Q: What does r²SCAN+rVV10 give for LaGa₂P₃ (space group P2₁/m, #11)?
A: The mass density is 4.77 g cm⁻³, the E_compound − E_competing phases is 162 meV per atom, the cohesion energy is 4.28 eV per atom and the Fermi-level density of states is 0.14 per eV per atom.

Q: What does r²SCAN+U give for CuPtO₂ (space group Cmme, #67)?
A: The mass density is 10.14 g cm⁻³.

Task: estimate the DFT (r2SCAN) result for Sc₄Mo₂C₃O₃ (space group P3̄m1, #164).
Answer: mass density 5.76 g cm⁻³, cohesion energy 6.66 eV per atom and Fermi-level density of states 0.304 per eV per atom

Task: estimate the r²SCAN+rVV10 result for Sn2VO3(BO3) (space group P-1).
Answer: mass density 5.55 g cm⁻³, E_compound − E_competing phases 41 meV per atom and cohesion energy 5.71 eV per atom

Q: What does DFT (r2SCAN) give for BaCaS2 (space group C2/m)?
A: The mass density is 3.57 g cm⁻³, the E_compound − E_competing phases is 75 meV per atom and the cohesion energy is 4.88 eV per atom.

Task: estimate the DFT (r2SCAN) result for brookite TiO₂.
Answer: mass density 4.12 g cm⁻³, E_compound − E_competing phases -146 meV per atom and cohesion energy 6.78 eV per atom
When it is measured, the density is 4.17 g/cm³ (brookite). When TiO2 (phase not stated) is measured, the cohesive energy is 1916 kJ/mol (atomization enthalpy from thermochemical formation enthalpies).

Task: estimate the DFT (r2SCAN) result for Tl₄TiO₄ (space group P2₁/m, #11).
Answer: mass density 7.84 g cm⁻³, E_compound − E_competing phases 12 meV per atom and cohesion energy 4.30 eV per atom

Q: What does r²SCAN+U give for Cs₃FeI₄F (space group Cm, #8)?
A: The mass density is 4.03 g cm⁻³ and the E_compound − E_competing phases is 48 meV per atom.